Calculated properties

MoO<sub>2</sub>I<sub>2</sub>* + Al* → MoO<sub>2</sub>I* + AlI* on Mo(321) (5.4 Al/nm² precoverage), surface cell area 1.11 nm²
functional: optB88-vdW//rev-vdW-DF2
remark: the same calculation in rev-vdW-DF2 missed its lab check on clean surfaces' barriers; it may split as it lands
activation energy E<sub>a</sub> (reference: reactants adsorbed separately): 0.23 eV

Ru(CH<sub>2</sub>CHCHCH<sub>2</sub>) + O → Ru(CH<sub>2</sub>CHCHCH) + OH reaction with all species adsorbed on Ru(10-11)
functional: optB88-vdW//rev-vdW-DF2
remark: the same calculation in rev-vdW-DF2 missed its lab check
activation energy E<sub>a</sub> (reference: reactants adsorbed separately): 1.45 eV

the reaction acac* + H2O* → Hacac* + OH* on Rh(211), Hacac: acetylacetone (enol), acac: acetylacetonate
functional: optB88-vdW//rev-vdW-DF2
remark: the same calculation in rev-vdW-DF2 missed its lab check
activation energy E<sub>a</sub> (reference: reactants adsorbed separately): 0.23 eV

Al(CH3CH(CH2)CH3)3 + TiI4 → Al(CH3CH(CH2)CH3)3I + TiI3 (all species adsorbed, γ-TiAl(110), Al termination)
functional: RPBE//rev-vdW-DF2
remark: may include the slab's own magnetism; an adsorbed state has a lower form, perhaps behind a barrier; the program warned about an electronic state; close to its periodic image, so may depend on the cell's size; a lower minimum lies just before the saddle; only an estimate, as no saddle converged; the top lies below the separated reactants or products
activation energy E<sub>a</sub> (reference: reactants adsorbed separately): -0.14 eV